formula & symmetry & case & method & remark & result \\
\hline
monoclinic ZrO$_{2}$ & P2$_{1}$/c & $\mathrm{Ag_{i}}$ & r2SCAN with HSE06 band edges & a lower state may be missing; such peaks were too low in GaN & photoluminescence peak energy for radiative recombination of a conduction-band electron with the defect in charge state +2 2.22 eV \\
C & Fd-3m & $\mathrm{Ti_{C}}$ & r2SCAN with HSE06 band edges & such peaks were too low in GaN; this method missed its lab check on levels & emission peak energy for radiative hole capture in charge state -1 4.07 eV \\
Al7 In1 N8 & Cm & $\mathrm{Ag_{Al}}$, alloy with ordered site occupancy, 2a crystallographic site with 4 adjacent nitrogen atoms, 1.91 Å away on average & r2SCAN with HSE06 band edges + a polaron self-interaction correction & such peaks were too low in GaN & photoluminescence peak energy for radiative recombination of a conduction-band electron with the defect in charge state -1 1.29 eV \\
ZnTe & F-43m & Hf on Zn's site & r2SCAN+rVV10 with HSE06 band edges & such peaks were too low in GaN & photoluminescence peak energy for radiative recombination of a conduction-band electron with the defect in charge state +2 1.17 eV \\
monoclinic As$_{2}$Se$_{3}$ & - & $\mathrm{C_{i}}$ & r2SCAN+rVV10 with HSE06 band edges & a lower state may be missing; such peaks were too low in GaN & emission peak energy for radiative hole capture in charge state -1 0.80 eV \\
HfZrO4 & Cmmm & W on Hf's site & r2SCAN with HSE06 band edges & such peaks were too low in GaN & emission peak energy for radiative hole capture in charge state +1 1.93 eV \\
cuprite (Cu$_{2}$O) & - & $\mathrm{Zn_{i}}$ & r2SCAN with HSE06 band edges & a lower state may be missing; such peaks were too low in GaN & emission peak energy for radiative hole capture in charge state 0 0.96 eV \\
4H-SiC & P6$_{3}$mc & $\mathrm{W_{i}}$ & r2SCAN with HSE06 band edges & a lower state may be missing; such peaks were too low in GaN & photoluminescence peak energy for radiative recombination of a conduction-band electron with the defect in charge state +2 1.33 eV \\